DFT results

[DFT-r2SCAN] RbBe4As3 in P4/mmm, on the lattice of CsBe4As3: second-order elastic constant C33 = 62.75 GPa, second-order elastic constant C44 = 19.83 GPa, VRH Poisson's ratio = 0.205, longitudinal sound speed in the polycrystalline material = 4.553 km s⁻¹, transverse elastic wave velocity in the polycrystal = 2.774 km s⁻¹, θD from the mean sound velocity = 342.3 K